Calculated properties

With r²SCAN on r²SCAN+rVV10 geometries, we obtain for a surface O atom (bonded to H and 3 La; 0.5 Å above the adsorbate-free surface's top heavy atom) beside reacted H2S (split into SH (on La) and H (on O)) on bare hexagonal La₂O₃(0001) surface (at a coverage of 0.83/nm²) (remark: other products may be lower; a little less sure, as it converged slowly) a Bader charge of O (with the core hole, counting its charge) of -0.85 e. With r2SCAN meta-GGA, we obtain for In on Hf's site next to interstitial Cu in monoclinic HfO2 (P21/c) (charge 0) a Bader charge of O (one atom 5.7 Å from the defect's centre) of -1.35 e. With r²SCAN on r²SCAN+rVV10 geometries, we obtain for an O atom (in a molecule with no bond to the surface; bonded to C; accepting an H bond from O) of intact adsorbed benzaldehyde on (101) surface of α-cristobalite SiO₂ bearing 2.4 trimethylsiloxy and 2.4 OH groups per square nanometer (at a coverage of 0.61/nm²) (remark: one of several forms of this termination; at best metastable, as a reacted form is lower) a Bader charge of O (ground state) of -1.16 e, a Bader charge of O (with the core hole, counting its charge) of -0.70 e and an adsorbate's gain of Bader electrons with the core hole (which overstates the charge transfer) of 0.10.